Nb11Ru (Immm), 99Ru Mössbauer spectrum by DFT-r2SCAN → δ_IS (Ru, rel. to Ru metal) 0.05 mm/s, nuclear quadrupole coupling constant of ruthenium 0.09 mm/s, V_zz at the Ru nucleus 1.18 ×10²¹ V/m², asymmetry parameter of the electric field gradient at Ru 0.15
Ba3In11 (Immm) by DFT-r2SCAN → average Bader volume of Ba 29.0 Å3, average Bader volume of In 30.4 Å3